Simulation summary

Task: estimate the r2SCAN+rVV10 result for one Mo atom on free-standing monolayer 1H-MoTe2 with one Te vacancy in the upper face (where it lands from above) (remark: this method missed its lab check).
Answer: h above the central plane of the sheet 1.01 angstrom

Task: estimate the r2SCAN+rVV10 result for one yttrium atom on free-standing monolayer 1H-MoTe2 with oxygen in place of one tellurium of the upper face (as-landed position, atom supplied from below) (remark: this method missed its lab check).
Answer: h above the central plane of the sheet -3.78 angstrom

Task: estimate the r2SCAN+rVV10 result for one Cd atom on a free-standing trigonal-prismatic (1H) MoTe2 monolayer missing one Te atom from its upper face (as-landed position, atom supplied from below) (remark: this method missed its lab check).
Answer: h above the central plane of the sheet -4.82 angstrom

Task: estimate the r2SCAN+rVV10 result for Ca adatom on free-standing single-layer 1T-PtSe2 with a V_Pt monovacancy (at its adsorption site for approach from above) (remark: this method missed its lab check; the atom pulls one of the sheet's from its place).
Answer: h above the central plane of the sheet 0.15 angstrom

Q: What does r2SCAN+rVV10 give for one Cs atom on free-standing monolayer InSe with one Se vacancy in the upper face (at the transition state for passing through)?
A: The h above the central plane of the sheet is -2.90 angstrom, the electrons lost by Cs according to Bader charge analysis is 0.76 e, the local magnetic moment on the Cs atom from Hirshfeld partitioning is 0.04 Bohr magnetons, the total magnetization is 1 Bohr magnetons, the minimum Cs–Se distance is 3.16 angstrom and the distortion energy of the sheet is 4.39 eV.

Q: What does r2SCAN+rVV10 give for one Pb atom on a free-standing GaSe monolayer missing one Se atom from its upper face (as-landed position, atom supplied from below) (remark: this method missed its lab check)?
A: The h above the central plane of the sheet is -4.54 angstrom.

Q: What does r2SCAN+rVV10 give for Zr adatom on free-standing single-layer 1T-PtSe2 with a V_Pt monovacancy (at its adsorption site for approach from above) (remark: this method missed its lab check; the atom pulls one of the sheet's from its place)?
A: The h above the central plane of the sheet is 0.13 angstrom.